Simulation summary

compound, system, method, remark, result
a-SiO2 (4.1 OH/nm²), "reaction OH* + Si(nBu)(OH)3 → C4H11O3Si* + H2O (Si(nBu)(OH)3 = butyltrihydroxysilane), 1.45 nm² surface unit cell", r²SCAN+rVV10, one patch of a glass that a learned potential made; the reference surface relaxed to a lower form; the slab has a lower form, lower limit on the imaginary-mode wavenumber at the TS 784 1/cm
(111) surface of silicon with every outermost atom terminated by a single hydrogen atom, "etch step (*Si)GeCl3 → *SiCl + GeCl2(g) (GeCl2 leaving), 1.15 nm² supercell", r²SCAN+rVV10, so low a frequency is only rough, lower bound for the imaginary wavenumber at the transition state 149 1/cm
H-covered Ge(111), "reaction Si3H8(g) + H* → Si2H5* + SiH4(g) (exchange with a surface group; the molecule's Si atom gives one of its own H atoms to the leaving group, and takes the surface's) at a surface Ge atom, 1.25 nm² cell", r²SCAN+rVV10, -, "lower bound on ν‡ (imaginary mode, absolute value) 122 1/cm"